Task: estimate the DFT (PBEsol) result for In4AlAs5(100) [I-4m2] (t_film = 4.3 Å).
Answer: ionization energy 5.1 eV

Task: estimate the PBE+D3(BJ) result for MgZn5O6 [R3].
Answer: calculated widest gap near the Fermi level 1.173 eV and calculated gap between filled and empty levels 1.173 eV